Simulation summary

According to DFT (PBEsol), F-site O (O_F) in a sheet of copper trifluoride (on 1 of 24 sublattice sites) has a substitutional energy of 2.63 eV.
At the SevenNet-0 (machine-learned potential) level, Ti-site Pb (Pb_Ti) in HfTi2N (Cmmm, No. 65) (on 1 of 18 sublattice sites) shows a substitutional energy of 1.44 eV.
At the MACE-MPA-0 (machine-learned potential) level, Cd-site Fe (Fe_Cd) in α-cadmium diphosphide (on 1 of 8 sublattice sites) shows a substitutional energy of 0.92 eV.
At the DFT (r2SCAN) level, Ge substituting for Ga in BaGa2O4 (Ama2) (1 in 12) shows a substitutional energy of 2.26 eV.